Hf₂InN [R3̄m, #166] by MACE-MPA-0 (machine-learned potential) → mean atomic volume 17 A^3/atom
Ag₂CuSn [P4/mmm, #123], lattice parameters set to Pd₂CuSn values by r²SCAN+SOC → DOS within ~0.2 eV of E_F 0.253 states/eV per atom, mean magnitude of the group velocity on the Fermi surface 12.06 10⁵ m/s
Ga₃InY₄ [P4/mmm, #123] by PET-OMat-S (machine-learned potential) → lowest q = 0 optical phonon frequency ν_opt (minus sign if imaginary) 62.64 cm⁻¹
Ag₂In₂S₃Se [C2, #5] by PET-OMat-S (machine-learned potential) → v_t (polycrystal) 1.786 km/s, θ_D from the mean sound velocity 201.7 K
Mo₂NiRu₃ [P3m1, #156] by PET-OMat-S (machine-learned potential) → elastic stiffness coefficient c44 106.8 GPa, polycrystalline Poisson's ratio ν (Hill average) 0.324, polycrystalline P-wave velocity 5.913 km/s, v_t (polycrystal) 3.017 km/s, θ_D from the mean sound velocity 417.4 K
Ca₂NiRh₃ [R3̄m, #166], uniaxial strain ε = +2% along [11̄00] by PET-OMat-S (machine-learned potential) → lowest q = 0 optical phonon frequency ν_opt (minus sign if imaginary) 98.96 cm⁻¹
AgCuZnPbSe4 [I-4] by PET-OMat-S (machine-learned potential) → elastic stiffness coefficient c44 21.29 GPa, polycrystalline Poisson's ratio ν (Hill average) 0.363, polycrystalline P-wave velocity 3.356 km/s, v_t (polycrystal) 1.556 km/s, θ_D from the mean sound velocity 175.5 K
CdIrRhTi [F4̄3m, #216] by DFT-r2SCAN → lowest q = 0 optical phonon frequency ν_opt (minus sign if imaginary) 163.1 cm⁻¹
BrCl₅MnTl₂ [I4mm, #107], lattice parameters set to Cs₂MnCl₅Br values by optB88-vdW → maximum local spin moment 2.846 μ_B
Pb3Sn3Se4S2 [P1] by r²SCAN+rVV10 → crystal density 6.701 g/cm³, avg. NN distance r_NN 2.797 Å, unit cell dimension a 7.145 Å, b-axis length 7.145 Å, lattice parameter c 7.975 Å, average distance between Se and its 3 nearest neighbours 2.882 Å
BaCu₂S₂ [I4₁/amd, #141], -1% equibiaxial strain in (001) by DFT-r2SCAN → ε_zz (z normal to the (001) plane) 0.641 %
BaCaTe₃Zn [Cmcm, #63] by DFT-r2SCAN → unit cell dimension a 4.522 Å, b-axis length 15.07 Å, lattice parameter c 11.86 Å, crystal density 5.138 g/cm³, avg. NN distance r_NN 2.895 Å, shortest bond length from Zn to its first coordination sphere 2.639 Å